First-principles data

4H-silicon carbide [P6_3mc, hexagonal], (N_i + H_i) complex, 4H polytype, charge +1, spin 1/2, about Cs symmetry, nucleus: C with 4 Si at 1.84 to 1.91 Å, 2.7 Å from the atom with the most spin, mean of 2 alike by DD-PBE0 on HSE06 geometries → ¹³C Fermi contact term a 14.8 MHz, ¹³C anisotropic hyperfine parameter b (A∥ = a + 2b) 3.28 MHz, atomic spin population (Voronoi partitioning) 0.028 electrons
alpha-quartz silica [P3_221, trigonal], (H_i + C_Si) complex, charge 0, spin 1/2, about C1 symmetry, nucleus: C with 3 O at 1.33 to 1.38 Å, part of the defect and with the most spin by r2SCAN on HSE06 geometries (remark: this charge is never the stable one; in a test radical the isotropic part was over 25% off the all-electron value) → ¹³C Fermi contact term a 529 MHz, ¹³C anisotropic hyperfine parameter b (A∥ = a + 2b) 73.2 MHz
β-silicon nitride, (C_Si + C_Si) complex, charge -1, spin 1/2, about C1 symmetry, nucleus: C with 3 N at 1.45 to 1.47 Å, part of the defect and with the most spin by r2SCAN on HSE06 geometries (remark: this charge is never the stable one; in a test radical the isotropic part was over 25% off the all-electron value) → ¹³C Fermi contact term a 309 MHz, ¹³C anisotropic hyperfine parameter b (A∥ = a + 2b) 77.1 MHz
diamond (carbon), (V_C + N_C) complex, charge -1, spin 1, about C3v symmetry, nucleus: C with 4 C at 1.50 to 1.56 Å, 1.5 Å from the atom with the most spin, mean of 6 alike by HSE → ¹³C Fermi contact term a -7.05 MHz, ¹³C anisotropic hyperfine parameter b (A∥ = a + 2b) 1.03 MHz, atomic spin population (Voronoi partitioning) 0.003 electrons, Ns↑ − Ns↓ in the atom's PAW sphere -0.002 electrons, p-orbital spin population in the atom's PAW sphere -0.008 electrons
c-silicon, (C_Si + Au_Si) complex, charge 0, spin 1/2, about Cs symmetry, nucleus: C with 3 Si at 1.93 Å and 1 Au at 2.23 Å, part of the defect, 4.08 Å from the atom with the most spin by DD-PBE0 on HSE06 geometries → ¹³C Fermi contact term a -3.52 MHz, ¹³C anisotropic hyperfine parameter b (A∥ = a + 2b) 2.12 MHz, atomic spin population (Voronoi partitioning) 0.017 electrons
2H-aluminum nitride, (V_Al + C_N) complex, charge -1, spin 1/2, about Cs symmetry, nucleus: C with 3 Al at 1.93 to 1.94 Å, part of the defect, 3.4 Å from the atom with the most spin by DD-PBE0 on HSE06 geometries (remark: this charge is never the stable one) → ¹³C Fermi contact term a 1.21 MHz, ¹³C anisotropic hyperfine parameter b (A∥ = a + 2b) -4.92 MHz, atomic spin population (Voronoi partitioning) -0.028 electrons
baddeleyite (zirconia), C_O center, charge +2, spin 1, on the O site with 3 Zr at a mean 2.09 Å, about C1 symmetry, nucleus: C with 1 O at 1.32 Å and 3 Zr at 2.37 to 2.44 Å, part of the defect and with the most spin by PBEsol on HSE06 geometries (remark: this charge is never the stable one; the ground state is unsure) → ¹³C Fermi contact term a 57.8 MHz, ¹³C anisotropic hyperfine parameter b (A∥ = a + 2b) -27.4 MHz, atomic spin population (Voronoi partitioning) 1.098 electrons